DFT results

VSb2/ZnO (10-10) stack; DFT-r2SCAN; interfacial energy: 0.27 J m⁻²
Zr2Rh on 4H-SiC(0001); DFT-r2SCAN; interfacial energy: 0.69 J m⁻²
ScGa2/CdS (000-1) stack; DFT-r2SCAN; interfacial energy: -0.38 J m⁻²
WSi2/Si (111) stack, with segregated Zn; DFT-r2SCAN; interfacial energy: 1.65 J m⁻²
NiP on ZnS(110); DFT-r2SCAN; interfacial energy: 1.48 J m⁻²
Ag on Ge(001); DFT-r2SCAN; interfacial energy: 0.86 J m⁻²
Hf5Si3/Si (110) stack, with segregated Ir; DFT-r2SCAN; interfacial energy: 0.41 J m⁻²
TiN/InAs (100) stack; DFT-r2SCAN; interfacial energy: 1.71 J m⁻²
TiB/Ga2AsSb (110) stack; DFT-r2SCAN; interfacial energy: 1.36 J m⁻²
C49-TiSi2/Si (100) stack, with segregated La; DFT-r2SCAN; interfacial energy: 1.19 J m⁻²
ScZn on c-BN(110); DFT-r2SCAN; interfacial energy: 2.06 J m⁻²
NbAu2/AlGaN2 (000-1) stack; DFT-r2SCAN; interfacial energy: 1.79 J m⁻²
VPt2/c-BN (001) stack; DFT-r2SCAN; interfacial energy: 3.75 J m⁻²
Sb/InAs (110) stack; DFT-r2SCAN; interfacial energy: 0.55 J m⁻²
Sc/ZnO (10-10) stack; DFT-r2SCAN; interfacial energy: -9.99 J m⁻²
LaSn3/GaSb (100) stack; DFT-r2SCAN; interfacial energy: 0.02 J m⁻²
Hf5Sn3/4H-SiC (000-1) stack; DFT-r2SCAN; interfacial energy: 1.58 J m⁻²
Lu/Ge (111) stack; DFT-r2SCAN; interfacial energy: -2.88 J m⁻²
Er3Si5/Si (110) stack, with segregated Zr; DFT-r2SCAN; interfacial energy: 0.07 J m⁻²
RhTe2/ZnO (10-10) stack; DFT-r2SCAN; interfacial energy: 0.96 J m⁻²
TiSe on Si(111); DFT-r2SCAN; interfacial energy: 1.12 J m⁻²
Er5Si3 on Si(001), with segregated Sr; DFT-r2SCAN; interfacial energy: 0.45 J m⁻²
Ti2AlN/H-terminated diamond (111) stack; DFT-r2SCAN; interfacial energy: 0.57 J m⁻²
WB/O-terminated diamond (100) stack; DFT-r2SCAN; interfacial energy: -1.20 J m⁻²
Gd/O-terminated diamond (111) stack; DFT-r2SCAN; interfacial energy: -6.54 J m⁻²
NbO/ZnTe (001) stack; DFT-r2SCAN; interfacial energy: -0.46 J m⁻²
Be5Au on diamond(110); DFT-r2SCAN; interfacial energy: 3.59 J m⁻²
ZrMo2/4H-SiC (000-1) stack; DFT-r2SCAN; interfacial energy: 0.51 J m⁻²
Mg/AlGaN2 (000-1) stack; DFT-r2SCAN; interfacial energy: -0.17 J m⁻²
Ni/BP (001) stack; DFT-r2SCAN; interfacial energy: 1.14 J m⁻²
TiCu/Si (110) stack; DFT-r2SCAN; interfacial energy: -0.17 J m⁻²
ZrAl3/CdSe (000-1) stack; DFT-r2SCAN; interfacial energy: 0.41 J m⁻²